Crystal; Symmetry; observed; Functional; Calculated band gap [eV]
trigonal Ca1 O8 Zn7; P3m1; -; hybrid DFT (HSE06); 2.82
ZnTa2O6; P42/mnm; ZnTa2O6 (Pbcn): band gap = 4.36 eV; hybrid DFT (HSE06); 4.51